Calculated properties

Crystal; Space group; System; Method; Result
La2Bi; I4/mmm; -; DFT (PBEsol); average volume per atom 32.7 Å3/atom
B11 AgTi; No. 129; Au dopant on an Ag site (AuAg), 1 in 16; DFT (PBEsol); substitution energy E_sub -0.63 eV
Al2AsGa2Sb3; No. 6; Pb dopant on an Al site (PbAl) (next to 1 As and 3 Sb), 12.5% Pb; DFT (r2SCAN); "lattice parameter along the a axis 7.032 Å; lattice parameter b 4.273 Å; c lattice constant 7.463 Å; ⟨d⟩ from the doped site to its 4 NNs 2.897 Å; atomic volume change ΔΩ/Ω0 2.116 %"
cubic SeZn; -; (110) surface, 6.0 Å film; DFT (PBEsol); "average distance from each atom to its closest neighbor 2.394 Å; distance between the top and bottom atomic planes of the slab 4.293 Å; separation of the closest pair of atoms 2.377 Å"